Calculated properties

wolframite-type GaTaO4 [P2/c, no. 13], tantalum-site vanadium, growth conditions giving the lowest defect formation energy by r²SCAN with HSE06 band edges (remark: further charges may be stable) → midgap formation energy 0.58 eV
Ti3GeO8 [C222, no. 21], oxygen-site chlorine, Wyckoff position 8l (0.25, 0.46, 0.75), growth limit with the lowest defect formation energy by r²SCAN with HSE06 band edges (remark: further charges may be stable) → midgap formation energy 0.96 eV
Ag2HgSnTe2S2 [C2], Gd on Hg's site, in the growth that favours it most by r²SCAN+rVV10 with HSE06 band edges → midgap formation energy 1.62 eV
C14H14N12O6Zn [P-1, no. 2], carbon vacancy, 2i site at (0.17, 0.8, 0.59), in equilibrium with the host's decomposition products by r²SCAN+rVV10 with HSE06 band edges (remark: Its formation energy is below zero at every Fermi level, so either the crystal takes up this defect in bulk, or a competing phase that would limit it isn't listed) → midgap formation energy -0.78 eV